CdSnO3 [R-3c], +1% biaxial strain in the (0001) plane
functional: SevenNet-0+D3(BJ) (machine-learned potential)
ΔE vs. the undeformed cell: 2.575 meV/atom
average in-plane stress (tensile positive): 3.251 GPa

TlPbI3 (thallium lead iodide) [Cmcm], (001) in-plane biaxial strain of +3.6%, no out-of-plane cell relaxation
functional: PET-MAD-S 1.6 (machine-learned potential)
ΔE vs. the undeformed cell: 11.47 meV/atom
average in-plane stress (tensile positive): 1.097 GPa

Ru3Ni [Pmm2], (001) in-plane biaxial strain of -1.5%
functional: CHGNet 0.3.0 (machine-learned potential)
ΔE vs. the undeformed cell: 4.580 meV/atom
average in-plane stress (tensile positive): -3.964 GPa

C4H9N [P21/c], [100]–[010] shear strain: +6.75%
functional: PET-OMat-S+D3(BJ) (machine-learned potential)
ΔE vs. the undeformed cell: 0.804 meV/atom
tangential stress: 0.390 GPa

Ba2LaRuO6 [R-3], +1.6% uniaxial strain parallel to [1-100]
functional: SevenNet-l3i5 (machine-learned potential)
ΔE vs. the undeformed cell: 0.746 meV/atom
uniaxial tensile stress (negative in compression): 1.463 GPa

HfZr3O8 [P1], (001) in-plane biaxial strain of +0.75%
functional: MACE-MPA-0 (machine-learned potential)
ΔE vs. the undeformed cell: 1.749 meV/atom
average in-plane stress (tensile positive): 3.192 GPa

SnGe2SSe5 [Cm], (001) in-plane biaxial strain of +1.6%
functional: rev-vdW-DF2
ΔE vs. the undeformed cell: 4.620 meV/atom
average in-plane stress (tensile positive): 1.924 GPa

Pb5SnZnSe7 [R3m], +1% uniaxial strain along [0001]
functional: DFT (PBEsol)
ΔE vs. the undeformed cell: 0.365 meV/atom
uniaxial tensile stress (negative in compression): 0.450 GPa

SiGe3 [P3m1], (0001) in-plane biaxial strain of +3%
functional: SCAN
ΔE vs. the undeformed cell: 22.76 meV/atom
average in-plane stress (tensile positive): 5.174 GPa

MgSc2GeN4 [I-42m], -1.5% strain along the [100] axis, no transverse cell relaxation
functional: DFT (PBEsol)
ΔE vs. the undeformed cell: 1.858 meV/atom
uniaxial tensile stress (negative in compression): -2.808 GPa

CaPdBN [P4/nmm], (110) in-plane biaxial strain of +3%, no out-of-plane cell relaxation
functional: SevenNet-l3i5 (machine-learned potential)
ΔE vs. the undeformed cell: 18.37 meV/atom
average in-plane stress (tensile positive): 6.629 GPa

Sn3Si2 [R3m], -0.8% uniaxial strain parallel to [11-20]
functional: DFT (PBEsol)
ΔE vs. the undeformed cell: 0.482 meV/atom
uniaxial tensile stress (negative in compression): -0.607 GPa

BaMg2Si2O7 [C2/c], -2% uniaxial strain parallel to [100]
functional: DFT (PBEsol)
ΔE vs. the undeformed cell: 1.241 meV/atom
uniaxial tensile stress (negative in compression): -1.536 GPa

TaCo [Pm-3m], -1% biaxial strain in the (001) plane
functional: DFT (PBEsol)
remark: not the ground state
ΔE vs. the undeformed cell: 0.539 meV/atom

Cd2Sn2PSb3 [C2], (001) in-plane biaxial strain of +2.4%
functional: MACE-MPA-0+D3(BJ) (machine-learned potential)
ΔE vs. the undeformed cell: 4.469 meV/atom
average in-plane stress (tensile positive): 0.925 GPa

InGa4P3Sb2 [Imm2], +0.8% uniaxial strain parallel to [001]
functional: N12
ΔE vs. the undeformed cell: 0.320 meV/atom
uniaxial tensile stress (negative in compression): 0.611 GPa

Cr6GaGe [Pm-3], (001) in-plane biaxial strain of +2.4%, no out-of-plane cell relaxation
functional: MACE-MPA-0 (machine-learned potential)
ΔE vs. the undeformed cell: 20.42 meV/atom
average in-plane stress (tensile positive): 10.54 GPa

Pb5SnS5Se [Pm], -1% uniaxial strain parallel to [100]
functional: MS-PBEl
ΔE vs. the undeformed cell: 0.396 meV/atom
uniaxial tensile stress (negative in compression): -0.394 GPa

SrTaNO2 [Pmc21], -2% uniaxial strain parallel to [010]
functional: PET-MAD-S 1.6 (machine-learned potential)
ΔE vs. the undeformed cell: 3.800 meV/atom
uniaxial tensile stress (negative in compression): -4.495 GPa

BaCr2O5 [Pmmn], +4.5% strain along the [001] axis, no transverse cell relaxation
functional: hybrid DFT (HSE06)
remark: doubtful: two programs disagree under PBEsol
ΔE vs. the undeformed cell: 6.347 meV/atom

Mo2WPt6Cu3 [Cmmm], +2% biaxial strain in the (001) plane
functional: EAM (force field)
ΔE vs. the undeformed cell: 3.225 meV/atom
average in-plane stress (tensile positive): 1.519 GPa

MoFe2Pt3 [P4/mmm], (001) in-plane biaxial strain of -2.4%, no out-of-plane cell relaxation
functional: DFT (PBEsol)
remark: doubtful
ΔE vs. the undeformed cell: 30.87 meV/atom

Pd4Cu3Ge [I4/mmm], (001) in-plane biaxial strain of +2.4%, no out-of-plane cell relaxation
functional: DFT (r2SCAN)
remark: doubtful
ΔE vs. the undeformed cell: 16.23 meV/atom

CuAuInAlTe4 [I-4], (110) in-plane biaxial strain of +0.8%
functional: r²SCAN+rVV10+SOC
ΔE vs. the undeformed cell: 1.103 meV/atom
average in-plane stress (tensile positive): 0.743 GPa